Pb2CoSbO6 in Fm-3m | PET-OMat-S (machine-learned potential) | minimum optical phonon frequency ω_min at the Γ point (imaginary modes negative) -143.8 cm-1
Ga₄BP₅ in R3m, #160 | PBEsol | minimum optical phonon frequency ω_min at the Γ point (imaginary modes negative) 60.79 cm-1
Au2Mo2O7 in P-1 | HSE06 | minimum optical phonon frequency ω_min at the Γ point (imaginary modes negative) 33.89 cm-1
Ga₄Al₃As₇ in R3, #146 | GFN1-xTB (tight binding) | minimum optical phonon frequency ω_min at the Γ point (imaginary modes negative) 66.99 cm-1
Ta₃NbW₂Co₂ in Pmm2, #25 | MACE-MPA-0 (machine-learned potential) | minimum optical phonon frequency ω_min at the Γ point (imaginary modes negative) 82.26 cm-1
CdLi2SiTe4 in I-42m | AM05 | minimum optical phonon frequency ω_min at the Γ point (imaginary modes negative) 41.06 cm-1
Al₄Ru₂CoCu in Amm2, #38 | PET-OMat-S (machine-learned potential) | minimum optical phonon frequency ω_min at the Γ point (imaginary modes negative) 146.4 cm-1
Mg₄Au₃In in P4/mmm, #123 | PET-OMat-S (machine-learned potential) | minimum optical phonon frequency ω_min at the Γ point (imaginary modes negative) 37.29 cm-1
Hf₂Mn₆B in Fm3̄m, #225 | PET-OMat-S (machine-learned potential) | minimum optical phonon frequency ω_min at the Γ point (imaginary modes negative) 51.58 cm-1
La₂FeIr₄Sn₃ in P4̄m2, #115 | PBEsol | minimum optical phonon frequency ω_min at the Γ point (imaginary modes negative) 42.01 cm-1
GaAl₂B₂As₅ in R3m, #160 | PET-OMat-S (machine-learned potential) | minimum optical phonon frequency ω_min at the Γ point (imaginary modes negative) 49.17 cm-1
Fe4Ni2InGa in P-4m2 | MACE-MPA-0 (machine-learned potential) | minimum optical phonon frequency ω_min at the Γ point (imaginary modes negative) 83.80 cm-1
ordered TiSe₀.₇₅S₀.₂₅ in C2, #5 | GFN1-xTB (tight binding) | minimum optical phonon frequency ω_min at the Γ point (imaginary modes negative) -29.37 cm-1
ZnIn₂SnN₄ in Pm, #6 | PET-MAD-S 1.6 (machine-learned potential) | minimum optical phonon frequency ω_min at the Γ point (imaginary modes negative) 84.16 cm-1
C₂H₈N₄O₃ in P2₁/c, #14 | rVV10 | minimum optical phonon frequency ω_min at the Γ point (imaginary modes negative) 51.76 cm-1
Ti₄MnCu in P4/mmm, #123 | PET-OMat-S (machine-learned potential) | minimum optical phonon frequency ω_min at the Γ point (imaginary modes negative) 85.15 cm-1
Ir₃Pt₂Ni in C2/m, #12 | PBEsol | minimum optical phonon frequency ω_min at the Γ point (imaginary modes negative) 94.67 cm-1
Ga₂Al₂As₃Sb in R3m, #160 | PBEsol | minimum optical phonon frequency ω_min at the Γ point (imaginary modes negative) 42.63 cm-1
MgIr₂Sn₂ in P4/nmm, #129 | HSE06 | minimum optical phonon frequency ω_min at the Γ point (imaginary modes negative) -26.60 cm-1
Ti₄InC₂O in P6̄m2, #187 | HSE06 | minimum optical phonon frequency ω_min at the Γ point (imaginary modes negative) 85.01 cm-1
Zr₂TiGe₆ in C222, #21 | PBEsol | minimum optical phonon frequency ω_min at the Γ point (imaginary modes negative) 95.87 cm-1
Mg₅ZnSe₃Te₃ in P3m1, #156 | PET-MAD-S 1.6 (machine-learned potential) | minimum optical phonon frequency ω_min at the Γ point (imaginary modes negative) 21.12 cm-1
Pd₇Cu in I4/mmm, #139 | GFN1-xTB (tight binding) | minimum optical phonon frequency ω_min at the Γ point (imaginary modes negative) 76.07 cm-1
KLiAuAs in R3m, #160 | MACE-MPA-0 (machine-learned potential) | minimum optical phonon frequency ω_min at the Γ point (imaginary modes negative) 46.89 cm-1
Na₃NO₃Se in R3c, #161 | PBEsol | minimum optical phonon frequency ω_min at the Γ point (imaginary modes negative) 47.22 cm-1 | direction-averaged optical dielectric constant 2.854 | polarization-averaged long-wavelength refractive index 1.689 | signed birefringence (nε − nω) 0.054
Al₆N₂P₃As in P3m1, #156 | PBEsol | minimum optical phonon frequency ω_min at the Γ point (imaginary modes negative) 47.51 cm-1
TiNb₂Ru₄Al in R3̄m, #166 | PBEsol | minimum optical phonon frequency ω_min at the Γ point (imaginary modes negative) 129.1 cm-1
HfZr in P-6m2, +2% biaxial strain in the (0001) plane | r²SCAN | minimum optical phonon frequency ω_min at the Γ point (imaginary modes negative) 97.09 cm-1
MnCr₂Co₅ in Cmmm, #65 | SevenNet-0 (machine-learned potential) | minimum optical phonon frequency ω_min at the Γ point (imaginary modes negative) 103.6 cm-1
HfRhPb in Pnma, #62 | PBEsol | minimum optical phonon frequency ω_min at the Γ point (imaginary modes negative) 59.72 cm-1
Ba2ScO4 in I4/mmm | SevenNet-l3i5 (machine-learned potential) | minimum optical phonon frequency ω_min at the Γ point (imaginary modes negative) 72.94 cm-1
C₁₈H₁₂Br₄ in P1̄, #2 | rVV10 | minimum optical phonon frequency ω_min at the Γ point (imaginary modes negative) 32.23 cm-1